[DFT (LDA)] Hf3SnO8 [Cmmm]: calculated VBM–CBM gap = 2.0 eV